CaSiF6·2H2O (P21/c): theory against experiment

Formation energy
- calculated, r2SCAN meta-GGA: -2.615 eV/atom
- expt.: -3393 kJ/mol for CaSiF6(H2O)2, or -2.512 eV/atom (formation enthalpy, monoclinic, 298.15 K)